First-principles data

When the reaction SiH2CH3* → SiH(CH3)* + H* (decomposition of an adsorbed fragment; the group's H moves to a surface Ge atom that is bonded to its site, and its Si atom bonds to a surface Ge atom that is bonded to its site) at neighbouring atoms of two dimers in one row (Ge-SiH2CH3 and Ge-H) on otherwise clean germanium (001)-(2×1) surface (2.56 nm² surface cell) is calculated with r²SCAN+rVV10 (remark: the reference surface relaxed to a lower form), the H-Ge distance at the transition state (a bond that the reaction forms) is 1.60 Å, the Si-Ge distance at the transition state (a bond that the reaction forms) is 2.56 Å, the Si-H distance at the transition state (a bond that the reaction breaks) is 2.21 Å and the lower bound on the transition state's imaginary frequency is 201 cm-1.